Simulation summary

Compound, Symmetry, Case, Theory, Remark, Result, expt.
amorphous InGaZnO_x (In/Ga/Zn molar ratio 5/1/3), -, "Zn atom (bonded to 4 O; to 5 O without the defect; 2.19 Å from the defect) at an O vacancy holding one H (charge +1; as H on metal; the missing O was bonded to 3 In and 1 Zn; nearest metals In at 2.0 Å, In at 2.2 Å, Zn at 2.2 Å, In at 2.7 Å and In at 3.5 Å)", HSE06 on r²SCAN geometries, such values missed their lab check; a learned potential made the glass, C_Q(⁶⁷Zn) 27.7 MHz, -
β-Si3N4, P63/m, "interstitial H, charge +1, no free-carrier scattering, 1e20 defects/cm³, averaged over directions", r²SCAN + T-matrix and Boltzmann transport, this method missed its lab check on dopants that give free carriers; the defect's scattering is probably a little low; this method makes the pure crystal's conductivity far too high, phonon heat conductivity at a temperature of 200 K 306 W/m-K; phonon heat conductivity at a temperature of 400 K 122 W/m-K; phonon heat conductivity at a temperature of 600 K 75.0 W/m-K, -
added indium atom in borosilicate glass with B:Si = 4:15, -, "total charge +1, sample mean over the set of cells", r2SCAN, not checked against measurements; the glass is a bond-switching model, ΔE‡ for 10 Å migration from the lowest-energy site 0.79 eV, -
O vacancy with added 2 H near the interface of amorphous SiO2 on amorphous InGaZnO4 (model 2), -, "a-SiO2 side of interface 1, d = 5.7 Å", HSE06, one site in one model; a metastable level; the passivant doesn't stay bonded at the defect; includes a wider rearrangement of the stack; its depth differs with its charge; this method missed its lab check, (+4/+2) charge transition level above the a-InGaZnO4 VBM 1.97 eV, -
m-HfO2, -, "selenium dopant on an oxygen site (Se_{O}), O site surrounded by 3 Hf atoms averaging 2.08 Å away, m_tot(q = +6) = 0 μB, m_tot(q = +5) = 1 μB, q = +5 not in its ground-state configuration", HSE06, it has rearranged away from the named sites; one charge is never the lowest (negative U); an unsure charge correction, mass-weighted displacement ΔQ between charge states +6 and +5 4.21 amu^½ Å; maximum ionic displacement between the +6 and +5 charge states 0.35 Å, -
transition state for diffusion of H into the Ru/Si-terminated CsCl-type RuSi(110) surface, -, "weakest-bound H_ads of 7 per cell (9.6 atoms nm⁻²), between its minimum-energy sites on the surface and in the first 2.15 Å below, coadsorbates staying on the surface", rev-vdW-DF2, -, "H vibrational frequency (lower of two transverse modes, frozen lattice) 951 1/cm; ν⊥(H) (higher of two modes perpendicular to the path, fixed host) 1095 1/cm", -
bare W(110), -, "(cyclopentadienyl)tris(dimethylamido)hafnium adsorbed on a full inhibitor layer of methanesulfonic acid (bound by MeSO3H → CH3SO3* + ½ H2; 6.1 per nm²), 1.48 nm² cell", r²SCAN+rVV10, -, "shortest H–O distance between the molecule and an inhibitor (H in the molecule, O in the inhibitor) 2.24 Å; height of the precursor Hf atom above the topmost heavy atom of the undisturbed layer 3.9 Å; total Bader charge of the adsorbed molecule 0.01 e", -
ZrN, Fm-3m, "free-standing 1.15 nm thick (100) film, 5 atomic layers", PBEsol on rescaled r²SCAN geometries, -, "g(EF), electronic density of states per atom at the Fermi level 0.328 states/(eV atom)", -
V2N, P-31m, "H migration by the interstitial mechanism, no tunneling, in the fastest direction, within the (001) plane, under 1 bar of H2, as if the solution stayed dilute and no compound formed", PBEsol + harmonic transition-state theory on rescaled r²SCAN geometries and vibrations, not checked against measurements; reaching this path from the most stable site may cost more, log₁₀[Φ/(atoms m⁻¹ s⁻¹)] at 800 °C 16.4, -
Ge, -, substitutional silver dopant (Ag_{Ge}), DD-RSH-CAM, "an unsure finite-size correction; spin-orbit coupling matters here, and is left out; less sure for a partly filled d or f shell; a charge may not be stable; this method missed its lab check", (+/0) thermodynamic transition level above the valence band edge 0.07 eV; donor ionization energy (+/0) 0.64 eV; (-/2-) thermodynamic transition level above the valence band edge 0.62 eV; (-/2-) thermodynamic transition level below the conduction band edge 0.09 eV, "Ge (Fd-3m): defect level above the valence band 0.035 eV (for Ag, donor, substitutional, DLTS), defect level above the valence band 0.035 eV (for Ag, donor, +/0, DLTS), defect level below the conduction band 0.28 eV (for Ag, acceptor, second of three levels), defect level below the conduction band 0.302 eV (for Ag, acceptor, -/2-, substitutional, not corrected for capture barrier, DLTS)"
SiO2 on diamond(111), -, O atom (bonded to 2 Si at 1.61 to 1.62 Å with an angle of 136°; 5.2 Å into the amorphous SiO2 from the interface) in a stack, HSE06 ΔSCF, atoms' shifts narrowly missed their lab check; one small model of the interface, O 1s XPS peak shift towards higher binding energy from the average position inside the amorphous SiO2 -0.11 eV, -
an isolated pair of neutral Sr and Te atoms, -, "lowest electronic state found, relative to the separate atoms", scalar-relativistic MP2, not checked against measurements, interaction energy at a separation of 0.4 Å 5449.0 eV; interaction energy at a separation of 0.45 Å 3877.1 eV; interaction energy at a separation of 0.5 Å 2861.3 eV; interaction energy at a separation of 0.6 Å 1666.1 eV; interaction energy at a separation of 0.7 Å 1000.0 eV; interaction energy at a separation of 0.8 Å 605.1 eV, -